At the DD-r2SCAN level, a defect pair of a scandium atom occupying a silicon lattice site and a carbon self-interstitial (Sc(Si)–C(i)) in 4H-SiC (P6_3mc, hexagonal) (ground-state configuration in each charge state) (remark: not checked against measurements) shows a relaxation volume (charge -1, Fermi level at the valence band top) of 19.8 Å³, a relaxation volume (charge -1, Fermi level at the conduction band bottom) of 19.3 Å³, a slope of the formation energy with tensile biaxial strain in the (001) plane (charge -1, Fermi level at the valence band top) of -653 meV/%, a slope of the formation energy with tensile strain under uniaxial stress along [100] (charge -1, Fermi level at the valence band top, minimum over orientations) of -309 meV/% and a slope of the formation energy with tensile strain under uniaxial stress along [100] (charge -1, Fermi level at the valence band top, maximum over orientations) of -163 meV/%.

According to HSE06 hybrid DFT, Ta on Hf's site next to interstitial O in HfZrO4 (Pc) (an ordered alloy, in its lowest form at each charge) (remark: not checked against measurements) has a relaxation volume (charge +1, Fermi level at the valence band top) of 3.0 Å³, a relaxation volume (charge +1, Fermi level at the conduction band bottom) of 4.7 Å³, a slope of the formation energy with tensile biaxial strain in the (001) plane (charge +1, Fermi level at the valence band top) of 30 meV/% and a slope of the formation energy with tensile strain under uniaxial stress along [100] (charge +1, Fermi level at the valence band top) of -30 meV/%.

According to DD-r2SCAN, palladium at a substitutional site (Pd(C)) in diamond (C) (ground-state configuration in each charge state) (remark: the spin is unsure) has a relaxation volume (charge 0) of 12.7 Å³, a slope of the formation energy with tensile biaxial strain in the (001) plane (charge 0) of -666 meV/%, a slope of the formation energy with tensile strain under uniaxial stress along [110] (charge 0, minimum over orientations) of -381 meV/% and a slope of the formation energy with tensile strain under uniaxial stress along [110] (charge 0, maximum over orientations) of -278 meV/%.

According to HSE06 hybrid DFT, a defect pair of a hafnium atom occupying an aluminum lattice site and a vacant oxygen site (Hf(Al)–Va(O)) in rhombohedral perovskite AlLaO3 (ground-state configuration in each charge state) (remark: rough, as the host's stress is far from linear; not checked against measurements) has a relaxation volume (charge 0) of 12.7 Å³.

At the DD-r2SCAN level, a defect pair of a carbon atom occupying a nitrogen lattice site and a magnesium atom occupying an aluminum lattice site (C(N)–Mg(Al)) in 2H-AlN (ground-state configuration in each charge state) (remark: the pair may not be bound; not checked against measurements) shows a relaxation volume (charge -2, Fermi level at the valence band top) of 9.6 Å³, a relaxation volume (charge -2, Fermi level at the conduction band bottom) of -4.4 Å³, a slope of the formation energy with tensile biaxial strain in the (001) plane (charge -2, Fermi level at the valence band top) of -494 meV/% and a slope of the formation energy with tensile strain under uniaxial stress along [100] (charge -2, Fermi level at the valence band top) of -176 meV/%.

At the DD-r2SCAN level, Si on As's site next to interstitial Li in zinc-blende GaAs (F-43m) (in its lowest form at each charge) shows a relaxation volume (charge 0) of 6.4 Å³, a slope of the formation energy with tensile biaxial strain in the (001) plane (charge 0) of -34 meV/%, a slope of the formation energy with tensile strain under uniaxial stress along [110] (charge 0, minimum over orientations) of -19 meV/% and a slope of the formation energy with tensile strain under uniaxial stress along [110] (charge 0, maximum over orientations) of -14 meV/%.

At the HSE06 hybrid DFT level, Ti on Mg's site next to a vacancy of O in MgO (Fm-3m) (in its lowest form at each charge) (remark: not checked against measurements) shows a relaxation volume (charge 0) of 4.4 Å³.

At the r2SCAN (VASP) level, O substituting for Se at the I2 intrinsic stacking fault on (0001) in CdSe (P6_3mc, hexagonal) (defect charge of 0) shows a relaxation volume (far from the fault) of -33.1 Å³.

According to r2SCAN meta-GGA, a hafnium atom occupying a gallium lattice site (Hf(Ga)) in cubic GaP (ground-state configuration in each charge state) (remark: not checked against measurements) has a relaxation volume (charge -1, Fermi level at the valence band top) of 10.4 Å³, a relaxation volume (charge -1, Fermi level at the conduction band bottom) of 13.5 Å³, a slope of the formation energy with tensile biaxial strain in the (001) plane (charge -1, Fermi level at the valence band top) of -66 meV/% and a slope of the formation energy with tensile strain under uniaxial stress along [110] (charge -1, Fermi level at the valence band top) of -32 meV/%.

According to r2SCAN meta-GGA, nickel at a substitutional site (Ni(Ge)) in diamond-cubic Ge (Fd-3m, cubic) (ground-state configuration in each charge state) has a relaxation volume (charge -2, Fermi level at the valence band top) of -4.7 Å³, a relaxation volume (charge -2, Fermi level at the conduction band bottom) of -19.6 Å³, a slope of the formation energy with tensile biaxial strain in the (001) plane (charge -2, Fermi level at the valence band top, minimum over orientations) of -4 meV/%, a slope of the formation energy with tensile biaxial strain in the (001) plane (charge -2, Fermi level at the valence band top, maximum over orientations) of 43 meV/%, a slope of the formation energy with tensile strain under uniaxial stress along [110] (charge -2, Fermi level at the valence band top, minimum over orientations) of -40 meV/% and a slope of the formation energy with tensile strain under uniaxial stress along [110] (charge -2, Fermi level at the valence band top, maximum over orientations) of 36 meV/%.

At the GGA-PBEsol level, a ruthenium-vacancy complex (Ru(Nb)–Va(Nb)) in bcc Nb (ground-state configuration along the migration path) (remark: this method missed its lab check) shows a relaxation volume of -12.8 Å³.

At the HSE06 hybrid DFT level, a defect pair of platinum at a substitutional site and sulfur at a substitutional site (Pt(Si)–S(Si)) in diamond cubic Si (Fd-3m, cubic) (ground-state configuration in each charge state) shows a relaxation volume (charge +2, Fermi level at the valence band top) of -3.7 Å³, a relaxation volume (charge +2, Fermi level at the conduction band bottom) of -9.4 Å³, a slope of the formation energy with tensile biaxial strain in the (001) plane (charge +2, Fermi level at the valence band top) of 28 meV/%, a slope of the formation energy with tensile strain under uniaxial stress along [110] (charge +2, Fermi level at the valence band top, minimum over orientations) of -52 meV/% and a slope of the formation energy with tensile strain under uniaxial stress along [110] (charge +2, Fermi level at the valence band top, maximum over orientations) of 78 meV/%.

According to r2SCAN meta-GGA, a defect pair of nitrogen at an interstitial site and a vacant nickel site (N(i)–Va(Ni)) in NiAl3 (Pnma, orthorhombic) has a relaxation volume (192-site supercell) of 4.9 Å³, a distance from the defect atom to the nearest Al atom of 1.83 Å and a distance from the N defect atom to the center of the vacant site of 2.22 Å.

According to DD-r2SCAN, C on N's site next to C on N's site in β-Si3N4 (P63/m) (in its lowest form at each charge) (remark: not checked against measurements) has a relaxation volume (charge 0) of 4.1 Å³, a slope of the formation energy with tensile biaxial strain in the (001) plane (charge 0) of -322 meV/% and a slope of the formation energy with tensile strain under uniaxial stress along [100] (charge 0) of -93 meV/%.

At the HSE06 hybrid DFT level, a defect pair of a lithium atom occupying a zinc lattice site and a vacant selenium site (Li(Zn)–Va(Se)) in zinc blende ZnSe (ground-state configuration in each charge state) (remark: not checked against measurements) shows a relaxation volume (charge -1, Fermi level at the valence band top) of -17.8 Å³, a relaxation volume (charge -1, Fermi level at the conduction band bottom) of -29.3 Å³, a slope of the formation energy with tensile biaxial strain in the (001) plane (charge -1, Fermi level at the valence band top, minimum over orientations) of 42 meV/%, a slope of the formation energy with tensile biaxial strain in the (001) plane (charge -1, Fermi level at the valence band top, maximum over orientations) of 92 meV/%, a slope of the formation energy with tensile strain under uniaxial stress along [110] (charge -1, Fermi level at the valence band top, minimum over orientations) of 15 meV/% and a slope of the formation energy with tensile strain under uniaxial stress along [110] (charge -1, Fermi level at the valence band top, maximum over orientations) of 78 meV/%.

At the DD-r2SCAN level, a defect pair of a chlorine atom occupying an oxygen lattice site and a fluorine atom occupying an oxygen lattice site (Cl(O)–F(O)) in sapphire (Al2O3) (ground-state configuration in each charge state) (remark: not checked against measurements) shows a relaxation volume (charge 0) of 18.2 Å³, a slope of the formation energy with tensile biaxial strain in the (001) plane (charge 0) of -586 meV/%, a slope of the formation energy with tensile strain under uniaxial stress along [100] (charge 0, minimum over orientations) of -274 meV/% and a slope of the formation energy with tensile strain under uniaxial stress along [100] (charge 0, maximum over orientations) of -133 meV/%.

According to r2SCAN meta-GGA, a defect pair of a magnesium atom occupying a gallium lattice site and a zinc atom occupying a gallium lattice site (Mg(Ga)–Zn(Ga)) in β-Ga2O3 (ground-state configuration in each charge state) (remark: the pair may not be bound; not checked against measurements) has a relaxation volume (charge -2, Fermi level at the valence band top) of 6.6 Å³, a relaxation volume (charge -2, Fermi level at the conduction band bottom) of -7.8 Å³, a slope of the formation energy with tensile biaxial strain in the (001) plane (charge -2, Fermi level at the valence band top) of -110 meV/% and a slope of the formation energy with tensile strain under uniaxial stress along [100] (charge -2, Fermi level at the valence band top) of -29 meV/%.

At the DD-r2SCAN level, a defect pair of a tin atom occupying a silicon lattice site and lithium at an interstitial site (Sn(Si)–Li(i)) in α-quartz SiO2 (ground-state configuration in each charge state) (remark: not checked against measurements) shows a relaxation volume (charge 0) of 35.9 Å³.

According to DD-r2SCAN, a defect pair of a beryllium atom occupying an aluminum lattice site and a vacant arsenic site (Be(Al)–Va(As)) in zinc blende AlAs (F-43m, cubic) (ground-state configuration in each charge state) (remark: not checked against measurements) has a relaxation volume (charge -1, Fermi level at the valence band top) of -24.6 Å³, a relaxation volume (charge -1, Fermi level at the conduction band bottom) of -21.6 Å³, a slope of the formation energy with tensile biaxial strain in the (001) plane (charge -1, Fermi level at the valence band top, minimum over orientations) of 78 meV/%, a slope of the formation energy with tensile biaxial strain in the (001) plane (charge -1, Fermi level at the valence band top, maximum over orientations) of 149 meV/%, a slope of the formation energy with tensile strain under uniaxial stress along [110] (charge -1, Fermi level at the valence band top, minimum over orientations) of 21 meV/% and a slope of the formation energy with tensile strain under uniaxial stress along [110] (charge -1, Fermi level at the valence band top, maximum over orientations) of 125 meV/%.

According to r2SCAN meta-GGA, a defect pair of a strontium atom occupying a hafnium lattice site and an yttrium atom occupying a hafnium lattice site (Sr(Hf)–Y(Hf)) in HfO2 (Pca2_1, orthorhombic) (ground-state configuration in each charge state) (remark: not checked against measurements) has a relaxation volume (charge -1, Fermi level at the valence band top) of 20.5 Å³, a relaxation volume (charge -1, Fermi level at the conduction band bottom) of 18.7 Å³, a slope of the formation energy with tensile biaxial strain in the (001) plane (charge -1, Fermi level at the valence band top) of -330 meV/% and a slope of the formation energy with tensile strain under uniaxial stress along [100] (charge -1, Fermi level at the valence band top) of -109 meV/%.

According to r2SCAN meta-GGA, a defect pair of a gallium atom occupying a zirconium lattice site and fluorine at an interstitial site (Ga(Zr)–F(i)) in m-ZrO2 (ground-state configuration in each charge state) (remark: not checked against measurements) has a relaxation volume (charge 0) of 5.9 Å³, a slope of the formation energy with tensile biaxial strain in the (001) plane (charge 0) of 166 meV/% and a slope of the formation energy with tensile strain under uniaxial stress along [100] (charge 0) of -32 meV/%.

According to HSE06 hybrid DFT, a tungsten atom occupying a silicon lattice site (W(Si)) in zinc blende SiGe (atomically ordered alloy, global-minimum geometry for each charge state q) (remark: the same atoms are lower as another defect; the spin is unsure; not checked against measurements) has a relaxation volume (charge -1, Fermi level at the valence band top) of 6.7 Å³, a relaxation volume (charge -1, Fermi level at the conduction band bottom) of 9.5 Å³, a slope of the formation energy with tensile biaxial strain in the (001) plane (charge -1, Fermi level at the valence band top, minimum over orientations) of -57 meV/%, a slope of the formation energy with tensile biaxial strain in the (001) plane (charge -1, Fermi level at the valence band top, maximum over orientations) of -23 meV/%, a slope of the formation energy with tensile strain under uniaxial stress along [110] (charge -1, Fermi level at the valence band top, minimum over orientations) of -27 meV/% and a slope of the formation energy with tensile strain under uniaxial stress along [110] (charge -1, Fermi level at the valence band top, maximum over orientations) of -11 meV/%.

According to r2SCAN meta-GGA, a defect pair of an indium atom occupying a zinc lattice site and a vacant oxygen site (In(Zn)–Va(O)) in wurtzite ZnO (ground-state configuration in each charge state) (remark: not checked against measurements) has a relaxation volume (charge +1, Fermi level at the valence band top) of 2.8 Å³, a relaxation volume (charge +1, Fermi level at the conduction band bottom) of 4.4 Å³, a slope of the formation energy with tensile biaxial strain in the (001) plane (charge +1, Fermi level at the valence band top) of -32 meV/%, a slope of the formation energy with tensile strain under uniaxial stress along [100] (charge +1, Fermi level at the valence band top, minimum over orientations) of -12 meV/% and a slope of the formation energy with tensile strain under uniaxial stress along [100] (charge +1, Fermi level at the valence band top, maximum over orientations) of -6 meV/%.

At the r2SCAN meta-GGA level, O at a vacancy of Pt near Pt on Al's site in Al3Pt2 (P-3m1, trigonal) (replacing one 1a Al atom) shows a relaxation volume (180-site supercell) of -0.4 Å³, a distance from the defect atom to the nearest Al atom of 1.78 Å and a Bader charge of the O defect atom of -1.80 e.

According to HSE06 hybrid DFT, a defect pair of a fluorine atom occupying an oxygen lattice site and a hafnium atom occupying an yttrium lattice site (F(O)–Hf(Y)) in cubic Y2O3 (ground-state configuration in each charge state) (remark: not checked against measurements) has a relaxation volume (charge -1, Fermi level at the valence band top) of 3.4 Å³ and a relaxation volume (charge -1, Fermi level at the conduction band bottom) of -1.2 Å³.

At the GGA-PBEsol level, a defect pair of a sulfur atom occupying an oxygen lattice site and a vacant oxygen site (S(O)–Va(O)) in tetragonal GeO2 (ground-state configuration along the migration path) (remark: a rival form or path lies close; not checked against measurements) shows a relaxation volume (charge 0) of 8.9 Å³.

According to r2SCAN meta-GGA, a defect pair of boron at an interstitial site and a vacant vanadium site (B(i)–Va(V)) in VSi2 (P6_222, hexagonal) (in a hole beside the vacant site) has a relaxation volume (243-site supercell) of 6.4 Å³, a distance from the defect atom to the nearest Si atom of 1.93 Å, a distance from the B defect atom to the center of the vacant site of 2.56 Å and a Bader charge of the B defect atom of -2.65 e.

At the DD-r2SCAN level, a gallium antisite on the antimony site (Ga(Sb)) in zinc blende GaSb (ground-state configuration in each charge state) (remark: not checked against measurements) shows a relaxation volume (charge -1, Fermi level at the valence band top) of -9.5 Å³, a relaxation volume (charge -1, Fermi level at the conduction band bottom) of -32.7 Å³, a slope of the formation energy with tensile biaxial strain in the (001) plane (charge -1, Fermi level at the valence band top) of 37 meV/%, a slope of the formation energy with tensile strain under uniaxial stress along [110] (charge -1, Fermi level at the valence band top, minimum over orientations) of -3 meV/% and a slope of the formation energy with tensile strain under uniaxial stress along [110] (charge -1, Fermi level at the valence band top, maximum over orientations) of 39 meV/%.

At the DD-r2SCAN level, a defect pair of a nitrogen atom occupying an oxygen lattice site and hydrogen at an interstitial site (N(O)–H(i)) in bixbyite Sc2O3 (ground-state configuration in each charge state) (remark: the pair may not be bound; not checked against measurements) shows a relaxation volume (charge -2, Fermi level at the valence band top) of 7.5 Å³, a relaxation volume (charge -2, Fermi level at the conduction band bottom) of 4.9 Å³, a slope of the formation energy with tensile biaxial strain in the (001) plane (charge -2, Fermi level at the valence band top, minimum over orientations) of -102 meV/%, a slope of the formation energy with tensile biaxial strain in the (001) plane (charge -2, Fermi level at the valence band top, maximum over orientations) of -98 meV/%, a slope of the formation energy with tensile strain under uniaxial stress along [110] (charge -2, Fermi level at the valence band top, minimum over orientations) of -58 meV/% and a slope of the formation energy with tensile strain under uniaxial stress along [110] (charge -2, Fermi level at the valence band top, maximum over orientations) of -17 meV/%.

At the HSE06 hybrid DFT level, a defect pair of a calcium atom occupying a gallium lattice site and a cadmium atom occupying a gallium lattice site (Ca(Ga)–Cd(Ga)) in hexagonal GaN (ground-state configuration in each charge state) (remark: not checked against measurements) shows a relaxation volume (charge -1, Fermi level at the valence band top) of 19.5 Å³, a relaxation volume (charge -1, Fermi level at the conduction band bottom) of 13.4 Å³, a slope of the formation energy with tensile biaxial strain in the (001) plane (charge -1, Fermi level at the valence band top) of -414 meV/%, a slope of the formation energy with tensile strain under uniaxial stress along [100] (charge -1, Fermi level at the valence band top, minimum over orientations) of -142 meV/% and a slope of the formation energy with tensile strain under uniaxial stress along [100] (charge -1, Fermi level at the valence band top, maximum over orientations) of -140 meV/%.

According to DD-r2SCAN, Si on B's site next to a vacancy of B in BN (F-43m) (in its lowest form at each charge) (remark: not checked against measurements) has a relaxation volume (charge 0) of 7.7 Å³, a slope of the formation energy with tensile biaxial strain in the (001) plane (charge 0, minimum over orientations) of -346 meV/%, a slope of the formation energy with tensile biaxial strain in the (001) plane (charge 0, maximum over orientations) of -239 meV/%, a slope of the formation energy with tensile strain under uniaxial stress along [110] (charge 0, minimum over orientations) of -183 meV/% and a slope of the formation energy with tensile strain under uniaxial stress along [110] (charge 0, maximum over orientations) of -108 meV/%.

At the r2SCAN meta-GGA level, an added Hf atom in HfSi (Pnma) (having taken the site of one Si, which it pushed off) shows a relaxation volume (192-site supercell) of 33.0 Å³, a distance from the defect atom to the nearest Si atom of 2.44 Å and a Bader charge of the Hf defect atom of 0.69 e.